Calculated properties

Cu4Ni5SbSn2 in P3m1, trigonal
functional: MACE-MPA-0 (machine-learned potential)
lowest optical phonon at the zone centre (negative if imaginary): 30.34 cm⁻¹

AuGaSe2 in P4_2/m, tetragonal
functional: M06-SX
theoretical smallest direct gap: 4.036 eV
median energy of the optical transitions: 7.038 eV

KRb2Ag3BiSb in R3m
functional: HLE17
hole mass (harmonic mean over directions): 0.912 m_e

Mg6O8Ti in Fm-3m, cubic
functional: DFT-HSE06
lowest optical phonon at the zone centre (negative if imaginary): 191.9 cm⁻¹

CdSTe2Zn2 in C222, orthorhombic, +1% isotropic strain within the (001) plane
functional: DFT-HSE06
longest distance from Zn to its first shell of neighbours: 2.686 Å
strain normal to the (001) plane: -0.846 %

MoSe2 in P-6m2, at 2 GPa
functional: PBEsol+DMFT
largest lasting moment of a d shell in the paramagnet: 0.030 μB
largest instantaneous moment of a d shell: 1.746 μB

Cd3Hg3S2Te4 in Pm
functional: DFT-PBEsol
energy of formation: -0.26 eV/atom

In2PbMnCl6 in R-3
functional: MS2
net moment: 0.50 μB/atom

CoGe2V in P4/nmm, tetragonal, +1% isotropic strain within the (001) plane
functional: HISS
volume: 13.3 Å³/atom

Rh3Ni3Ru2Al8 in P4mm
functional: PET-OMat-S (machine-learned potential)
energy of formation: -0.84 eV/atom

Hg3Zn2Se5 in R3m
functional: DFT-PBEsol
energy of formation: -0.36 eV/atom

Bi2CuGe in I-42d, tetragonal
functional: DFT-HSE06
remark: doubtful: it includes the strain energy of another functional's geometry
energy of formation: 0.25 eV/atom